{"compound": "SiCl3N(CH3)2 adsorbed on Si-terminated C54-TiSi2(111)", "method": "r²SCAN+rVV10//rev-vdW-DF2", "remark": "the same calculation in rev-vdW-DF2 missed its lab check on binding energies", "ΔG of adsorption at 200 °C and a pressure of 10 Pa, harmonic adsorbate model [eV]": 0.68, "ΔG of adsorption at 300 °C and a pressure of 10 Pa, harmonic adsorbate model [eV]": 0.95, "ΔG of adsorption at 400 °C and a pressure of 10 Pa, harmonic adsorbate model [eV]": 1.22}
{"compound": "bare GaN(10-10)", "system": "surface Ga atom (bonded to 3 N, and to Cl of the adsorbate; 0.1 Å above the adsorbate-free surface's top heavy atom) beside reacted BCl3 (split into BCl2 (on N) and Cl (on Ga)), coverage 1.01 per nm²", "method": "r²SCAN ΔSCF on r²SCAN+rVV10 geometries", "remark": "its lab check passed, but had no case like this; other products may be lower", "ΔBE(Ga 2p3/2) vs. the substrate peak [eV]": -0.01, "initial-state term of ΔE_B(Ga 2p3/2) relative to the substrate line [eV]": -0.22, "final-state contribution to the Ga 2p3/2 core-level shift relative to the substrate peak [eV]": 0.21}
{"compound": "CHCHCCH* fragmentation step giving CHCHC* + CH* on a θ-CuAl₂(001) slab terminated by Al", "method": "optB88-vdW//rev-vdW-DF2", "remark": "the same calculation in rev-vdW-DF2 missed its lab check", "energy barrier for the surface reaction from the adsorbed initial state [eV]": 1.20}
{"compound": "isolated Be⁰–Na⁰ atom pair", "system": "lowest potential curve found, separated-atom asymptote set to zero", "method": "scalar-relativistic r²SCAN", "remark": "not checked against measurements", "interaction potential at an internuclear distance of 1.2 Å [eV]": 8.579, "interaction potential at an internuclear distance of 1.3 Å [eV]": 6.678, "interaction potential at an internuclear distance of 1.4 Å [eV]": 5.255, "interaction potential at an internuclear distance of 1.5 Å [eV]": 4.130, "interaction potential at an internuclear distance of 1.6 Å [eV]": 3.219, "interaction potential at an internuclear distance of 1.8 Å [eV]": 1.875}
{"compound": "rock salt AlN with B on 16.7% of the cation sites", "system": "stress-free, one quasi-random Al40B8N48 cell", "method": "r²SCAN+rVV10", "volume/cation [Å³]": 16.50}
{"compound": "bare a-InGaZnO₄", "system": "etch step *ZnCl + HCl(g) → *ZnCl-Cl + H (on 1 O) (HCl splitting its H-Cl bond; once the site has reacted with 1 HCl), at a site with one Zn that starts bonded to O at 1.96, O at 1.97, O at 2.05 and Cl at 2.30 Å, 1.16 nm² cell", "method": "rev-vdW-DF2//r²SCAN+rVV10", "remark": "not checked against measurements; one patch of a glass that a learned potential made; the reference surface relaxed to a lower form", "binding energy of the reactant to the surface (negative if bound) [eV]": -0.46, "energy change on forming the product from the separated reactants [eV]": -0.78}
{"compound": "aqueous [Sn(SO4)(OH)2(H2O)3]", "system": "octahedral, singlet, ligand bound by 1 sulfuryl O; ligand, in any protonation state: sulfate", "method": "B3LYP-D4/C-PCM with no outer waters", "bond length from Sn to the ligand's sulfuryl O [Å]": 2.079, "length of the Sn–O(H) bond [angstrom]": 1.995, "shortest Sn–O_w bond distance [angstrom]": 2.179, "longest Sn–water bond distance [angstrom]": 2.203}
{"compound": "amorphous phase of In-Ga-Zn-O with 3:1:2 cation stoichiometry", "system": "O atom (bonded to 3 In at 2.03 to 2.09 Å), quenched structure 3, no defects", "method": "r²SCAN", "remark": "such values missed their lab check; a learned potential made the glass", "¹⁷O quadrupole coupling constant (C_Q) [MHz]": 4.47, "EFG tensor asymmetry": 0.50}
{"compound": "aqueous cleavage of the Si-N bond of Si(NH2)2(OH)-NHSiH3 (a cluster model of silicon nitride) by NH2OH (by its O)", "system": "3 additional explicit water molecules, 1 M etchant, associative mechanism", "method": "ωB97M-V/SMD//B3LYP-D4", "remark": "this method missed its lab check", "TS4 Gibbs energy ΔG referenced to the separate reactants at 25 °C (Si–N bond rupture) [kJ mol⁻¹]": 38.1, "G(product complex) − G(separated reactants) at 25 °C [kJ mol⁻¹]": -25.9}
{"compound": "Cl_O defect in amorphous In₂O₃", "system": "O site, pre-defect bonds to In of 2.04/2.05/2.10 Å, E_F = E_C, vs. ½Cl₂ and ½O₂", "method": "HSE06 (relaxed in HSE06)", "remark": "a learned potential made the glass; not checked against measurements; one site in one model; may include the glass's own relaxation; includes a lasting rearrangement of the glass", "formation energy in charge state +1 [eV]": 1.22}
{"compound": "NbSi₂", "space_group": "P6₂22, #180", "system": "silicon self-interstitial", "method": "LAK + defect scattering theory", "remark": "not checked against measurements; another form has nearly the same energy", "isotropic average of the dilute-limit defect resistivity per at.% [μΩ cm per at.%]": 50.6}
{"compound": "the reaction chain-C6* → 2 CCC* on Ir(111)", "system": "chain-C6: a chain of bare carbon atoms", "method": "optB88-vdW//rev-vdW-DF2", "remark": "not checked against measurements", "reaction energy E_rxn, non-interacting separate adsorbates [eV]": 1.04}
{"compound": "rhombohedral Sb2Te3", "space_group": "R-3m", "system": "Sn on Sb's site, in the growth that favours it most, with chemical potentials relative to the elements of -0.58 eV for Sn and -0.33 eV for Sb", "method": "r²SCAN+rVV10 with HSE06 band edges + a hydrogenic model with r²SCAN's band mass", "remark": "an unsure finite-size correction; not checked against measurements", "formation energy at the VBM for charge state 0 [eV]": 0.02}
{"compound": "polar orthorhombic (Pca21) ZrO₂ with Sr on 3.12% of the cation sites and compensating vacancies on 1.56% of the O sites", "system": "σ = 0, single SQS configuration, Zr₃₁SrO₆₃", "method": "LDA", "remark": "not checked against measurements", "lattice parameter a [angstrom]": 5.222, "b-axis length [angstrom]": 5.021, "c [angstrom]": 5.054}
{"compound": "outdiffusion of atomic hydrogen at the aluminum/rhodium-terminated RhAl(110) surface", "system": "8 H adatoms per cell (10.6 nm⁻²), the most weakly bound one resurfacing from its preferred site at most 2.15 Å deep to its preferred surface site while the rest remain adsorbed", "method": "rev-vdW-DF2", "remark": "not checked against measurements", "overall energy barrier without zero-point correction [eV]": 0.04}
{"compound": "polar orthorhombic (Pca21) ZrO2 with Ba on 3.12% of the cation sites and compensating vacancies on 1.56% of the O sites", "system": "(001) film at 0% biaxial strain, one quasi-random Zr31BaO63 cell, single domain, axis 1 the long one and 3 along the polarization as counted from fluorite", "method": "LDA", "remark": "not checked against measurements", "C44 [GPa]": 84, "C55 [GPa]": 86, "C66 [GPa]": 116}
{"compound": "gas-phase reaction Si(NMe2)4 + NH3 → Si(NH2)(NMe2)3 + HNMe2", "method": "CCSD(T)//PBE0-D3(BJ)", "remark": "not checked against measurements; the barrier from the reactants' complex may be much higher", "one-step enthalpic barrier at 298 K, measured from the isolated reactants [kJ mol⁻¹]": 152.9}
{"compound": "amorphous In-Ga-Zn oxide (In:Ga:Zn = 1:2:1)", "system": "O atom (bonded to 2 Ga and 1 Zn; to 1 In, 2 Ga and 1 Zn without the defect; 3.71 Å from the defect) at interstitial H (charge -1; as a hydroxyl; nearest metals Ga at 2.3 Å, Zn at 2.3 Å, In at 2.6 Å, Ga at 2.8 Å and Ga at 3.0 Å)", "method": "r²SCAN", "remark": "such values missed their lab check; a learned potential made the glass; it may ionize in a larger cell; metals trap two of the electrons, and in HSE06 such forms are almost never as stable as charge +1", "¹⁷O quadrupole coupling constant (C_Q) [MHz]": -3.94, "EFG tensor asymmetry": 0.75}
{"compound": "4H-SiC", "system": "interstitial oxygen atom complexed with an interstitial nitrogen atom, 4H polytype, charge 0, spin 1/2, about Cs symmetry, nucleus: C with 4 Si at 1.84 to 1.91 Å, 2.67 Å from the atom with the most spin, mean of 2 alike", "method": "DD-PBE0 on HSE06 geometries", "remark": "this charge is never the stable one", "A_iso(¹³C) [MHz]": 12.6, "axial component b of the carbon-13 hyperfine tensor (A∥ = a + 2b) [MHz]": 2.23, "atomic spin population (Voronoi partitioning) [electrons]": 0.019}
{"compound": "reaction of [SnF₂(OH)₂(H₂O)₂] with HF in water to give [SnF₃(OH)(H₂O)₂] and H₂O", "method": "DLPNO-CCSD(T)/CBS//B3LYP-D4 plus ωB97M-V/SMD solvation with no outer waters", "remark": "not checked against measurements, and ωB97M-V/SMD's mean absolute error on binding constants is 8.1 log units", "log K at 25 °C": 5.9}
{"compound": "AlN", "system": "nitrogen-on-aluminum antisite defect, total magnetic moment 1 μB for q = -1 and 2 μB for q = -2", "method": "DD-r²SCAN", "remark": "one vibration describes it poorly; such barriers missed their lab check, and real ones can be far lower", "height of the crossing point above the initial-state minimum in the configuration coordinate diagram, electron capture at q = -1 [eV]": 0.17}
{"compound": "first intermediate in the aqueous oxidation of the Ge-Si bond of Ge(SiH3)3-SiH3 (a cluster model of SiGe) by HO2⁻", "system": "3 further explicit waters, etchant at 1 mol/L, multistep oxidation; at this point: with the bond whole", "method": "B3LYP-D4/C-PCM", "length of the Ge–Si bond to the leaving group [angstrom]": 2.911}
{"compound": "Ge", "system": "substitutional niobium impurity", "method": "HSE06", "remark": "a further charge may be stable; this method missed its lab check", "maximum stable charge state [e]": 1}
{"compound": "aqueous cleavage of the Sn-O bond of Sn(OH)3-OGa(OH)2(H2O) (a cluster model of an oxide of In, Ga, Zn or Sn, such as IGZO or ITO) by H2O2 (keeping its O-O bond)", "system": "1 M etchant, 3 more waters treated explicitly, bond from the metal to the incoming group forms first", "method": "ωB97M-V/SMD//B3LYP-D4", "remark": "this method missed its lab check; includes the metal's uptake of water; the metal may hold too few waters; forms with a further bridge, which can be much lower, were left out", "relative Gibbs energy of IM3 (bond unbroken, new non-aqua ligand on the metal center, separated reactants = 0, 25 °C) [kJ mol⁻¹]": -15.5, "TS4 Gibbs energy ΔG referenced to the separate reactants at 25 °C (Sn–O bond rupture) [kJ mol⁻¹]": -12.6, "G(product complex) − G(separated reactants) at 25 °C [kJ mol⁻¹]": -17.4}
{"compound": "zinc-blende SiGe", "system": "interstitial carbon atom, an ordered alloy, charge -1, Cs symmetry, local vibrational mode: the 2nd highest of 3, mainly a stretch of Ge-C", "method": "HSE06 at r²SCAN's lattice", "ω_harm (64-site cell, 1 k-point) [cm-1]": 740}
{"compound": "TiI adsorbate on γ-phase TiAl(110) with Al termination", "method": "optB88-vdW//rev-vdW-DF2", "remark": "the same calculation in rev-vdW-DF2 missed its lab check", "formation energy E_f with respect to solid titanium and gaseous HI and H₂ [eV]": -1.80}
{"compound": "the gas-phase silylation MoOCl4 + Si2Cl6 → MoO(SiCl3)Cl3 + SiCl4", "method": "ωB97M-V//ωB97X-D3(BJ)", "Eckart κ(T) for the highest transition state at T = 100 °C": 1, "Eckart κ(T) for the highest transition state at T = 200 °C": 1, "Eckart κ(T) for the highest transition state at T = 300 °C": 1, "Eckart κ(T) for the highest transition state at T = 400 °C": 1}
{"compound": "gaseous Al(NEt2)2", "system": "name: bis(diethylamido)aluminium", "method": "ωB97X-D3(BJ)", "Al–N interatomic distance (central atom to ligand) [angstrom]": 1.797, "∠N–Al–N [deg]": 119}
{"compound": "the gas-phase ion-pair formation e⁻ + Ru(acac)(cod) → Ru(acac)⁻ + cod⁺ + e⁻", "system": "acac: acetylacetonato, cod: 1,5-cyclooctadiene", "method": "ωB97M-V//ωB97X-D3(BJ)", "remark": "not checked against measurements", "reaction threshold energy from thermochemistry at 0 K [eV]": 11.68}
{"compound": "Si", "system": "interstitial hafnium atom, charge 0, spin 1, about C3v symmetry, nucleus: Si with 4 Si at 2.32 to 2.49 Å and 1 Hf at 2.47 Å, 2.47 Å from the atom with the most spin", "method": "r²SCAN on HSE06 geometries", "remark": "the ground state is unsure; sensitive to the k-mesh", "atomic spin population (Voronoi partitioning) [electrons]": 0.036}
{"compound": "elementary step SiHF₂* + * → SiHF* + F* on TaSi₂(10-12) with Si termination", "method": "RPBE//rev-vdW-DF2", "remark": "the surface itself rearranges", "energy barrier for the surface reaction from the adsorbed initial state [eV]": 0.32}
{"compound": "amorphous TiO₂ with 4.1×10¹⁴ OH/cm²", "system": "reaction HfCp(NMe2)3 → Hf(C5H5)(NMe2)2* + NMe2* (HfCp(NMe2)3 = (cyclopentadienyl)tris(dimethylamido)hafnium), cell footprint 1.46 nm²", "method": "r²SCAN+rVV10", "remark": "one patch of a glass that a learned potential made", "final-state (FS) bond length of the new Hf–O bond [angstrom]": 2.07, "final-state (FS) bond length of the new N–Ti bond [angstrom]": 1.91}